Compound, System, Theory, net atomic charge of copper from intrinsic atomic orbitals [e], IAO fragment charge averaged over the NH2OH ligands [e], Partial charge on the most positive H atom from intrinsic atomic orbital analysis [e]
[Cu(NH2OH)3]+ in aqueous media, "trigonal planar, singlet, ligand bound by 3 amine N, protonated at O on N ×3; ligand, in any protonation state: hydroxylamine", ωB97M-V/SMD//B3LYP-D4 with no outer waters, 0.74, 0.09, 0.424